Calculated properties

According to DFT-HSE06, a C atom (bonded to 1 O at 1.47 Å and 3 Si at 1.87 to 1.90 Å; 1.1 Å into the 4H-SiC from the interface) in a stack of SiO$_{2}$ on a 4H-SiC(1-100) substrate (remark: one small model of the interface) has a ground-state C partial charge from intrinsic atomic orbitals of -0.58 e.